[r²SCAN] CrIr5P (P4/mmm): field gradient Vzz (Cr) = -1.07 ×10²¹ V/m², field gradient's asymmetry (Cr) = 0.00, quadrupole coupling size (Cr) = 3.87 MHz, highest NQR line (Cr) = 1.93 MHz, field gradient Vzz (P) = 1.51 ×10²¹ V/m², field gradient's asymmetry (P) = 0.00
[r²SCAN] Co8 Mg3 Nb1 (P3m1): field gradient Vzz (Nb) = -1.66 ×10²¹ V/m², field gradient's asymmetry (Nb) = 0.00, quadrupole coupling size (Nb) = 12.8 MHz, highest NQR line (Nb) = 2.14 MHz
[r²SCAN] Ca1 Mg1 Sn1 (P4/nmm): field gradient Vzz (Ca) = 0.69 ×10²¹ V/m², field gradient's asymmetry (Ca) = 0.00, quadrupole coupling size (Ca) = 0.685 MHz, highest NQR line (Ca) = 0.147 MHz, field gradient Vzz (Mg) = -0.28 ×10²¹ V/m², field gradient's asymmetry (Mg) = 0.00
[r2SCAN+rVV10] C5H16N2O11S2U (P-1): field gradient Vzz (U) = 104 ×10²¹ V/m², field gradient's asymmetry (U) = 0.30
[r²SCAN] Bi1 F7 Rb3 (Cm): field gradient Vzz (Bi) = 9.28 ×10²¹ V/m², field gradient's asymmetry (Bi) = 0.38, quadrupole coupling size (Bi) = 94.7 MHz, highest NQR line (Bi) = 15.6 MHz
[r²SCAN] Ga4 Mg1 Rh2 (P42/mnm): field gradient Vzz (Mg) = 2.84 ×10²¹ V/m², field gradient's asymmetry (Mg) = 0.60, quadrupole coupling size (Mg) = 13.7 MHz, highest NQR line (Mg) = 3.87 MHz, field gradient Vzz (Rh) = 4.35 ×10²¹ V/m², field gradient's asymmetry (Rh) = 0.87
[r²SCAN] Al5 La2 O24 Sr6 Ta3 (R-3m): field gradient Vzz (La) = -1.52 ×10²¹ V/m², field gradient's asymmetry (La) = 0.00, quadrupole coupling size (La) = 7.57 MHz, highest NQR line (La) = 1.62 MHz
[r²SCAN] F8 Rb2 Ru1 (C2/m): field gradient Vzz (Rb) = -4.70 ×10²¹ V/m², field gradient's asymmetry (Rb) = 0.44, quadrupole coupling size (Rb) = 15.2 MHz, highest NQR line (Rb) = 7.82 MHz, field gradient Vzz (Ru) = -2.92 ×10²¹ V/m², field gradient's asymmetry (Ru) = 0.21